Formula	Symmetry	System	experimental value	Method	Remark	E_vac − E_CBM [eV]
tetragonal NaAgCl2(110) surface	P4/mmm	slab thickness = 5.5 Å	-	LDA	-	4.11
tetragonal GaNbO4(100) surface	I-4m2	slab thickness = 7.6 Å	-	PBE	-	4.18
CsI	-	(110) film, slab thickness of about 11 Å	-	HSEsol	-	1.54
Ti2N2FBr	Pmm2	sheet, 2 layers	-	LDA+U	doubtful	5.33
rhombohedral ordered AlP0.5As0.25Sb0.25(11-20) surface	R3m	slab thickness = 6.1 Å	-	r2SCAN+D3(BJ)	-	5.05
alpha-MoO3	Pnma	sheet, 1L	MoO3 (Pnma): electron affinity = 6.4 eV	LDA	-	7.03
cubic K2PtBr6(111) surface	-	slab thickness = 18.3 Å	-	PBE	-	4.97
GeS	-	sheet	-	LDA	-	3.47
SnGe3	P3m1	(11-20) surface, 4.2 Å film, hydrogen-capped	-	PBEsol	-	2.87
Hg3Zn2CdS3Se3	P31m	(10-10) surface, 18.5 Å film	-	LDA	-	4.78
tetragonal TaP(110) surface	I41md	slab thickness = 8.3 Å	-	HSEsol	doubtful: the step to a band edge, which was taken from another method's bands, may not hold here	3.95
I-Cu2WS4	-	sheet, 2 ML	-	LDA	-	4.39